First-principles data

BiInS$_{3}$ (Pnma, no. 62); AM05; conduction-band effective mass: 0.40 m₀
ThZnN$_{2}$ (Pmmn, no. 59); TASK; conduction-band effective mass: 0.30 m₀
Sr$_{4}$BaN$_{2}$Se$_{2}$ (C2/m, no. 12); r2SCAN+D3(BJ); conduction-band effective mass: 0.30 m₀
RbY2TlSe4 (P-6m2); r2SCAN; conduction-band effective mass: 0.72 m₀
GaAlTe$_{5}$ (I-4, no. 82); PBEsol+D3(BJ)-ATM; conduction-band effective mass: 0.18 m₀
Li2InGaSe4 (I-4); SOGGA11; conduction-band effective mass: 0.43 m₀
Ba$_{3}$OS$_{2}$ (P-3m1, no. 164); r2SCAN; conduction-band effective mass: 0.47 m₀
AuPSe$_{4}$ (P-1, no. 2); rVV10; conduction-band effective mass: 0.52 m₀
Au$_{4}$K$_{4}$Se$_{3}$S (Pm, no. 6); r2SCAN; conduction-band effective mass: 0.47 m₀
Ga$_{4}$AsP$_{2}$Sb (I-4, no. 82); PBEsol; conduction-band effective mass: 0.06 m₀
KTaF$_{6}$ (potassium hexafluorotantalate) (Fm-3m, no. 225); TM (remark: doubtful); conduction-band effective mass: 7.22 m₀
GeSi$_{4}$C$_{5}$ (P3m1, no. 156); LDA; conduction-band effective mass: 0.36 m₀
ZnHfN2 (I-42d); PBEsol; conduction-band effective mass: 0.60 m₀
AlGaCaS$_{4}$ (P4/nbm, no. 125); HSE06; conduction-band effective mass: 0.37 m₀
Sc2Te3 (P21/m); rev-vdW-DF2 (remark: doubtful: the gap is so narrow that the bands may be inverted); conduction-band effective mass: 0.62 m₀
SrNaTeI (R3m, no. 160); PBEsol; conduction-band effective mass: 0.24 m₀